Simulation summary

According to r2SCAN+rVV10, atomic F on OH-terminated amorphous SiO2 (4.1 OH nm⁻²) (adsorbate loading of 0.69 per nm²) (remark: one small patch, and a learned potential made the glass; the surface is metastable, as it has a lower form; a bond of the surface opens) has a surface preparation energy (distortion to the adsorption geometry) of 5.92 eV, a ΔE_int of the deformed adsorbate and slab of -7.93 eV, a non-local van der Waals contribution to the adsorption energy of 0.00 eV, a change in zero-point energy upon adsorption of 0.07 eV and a maximum harmonic frequency of the adsorbate of 913 cm⁻¹.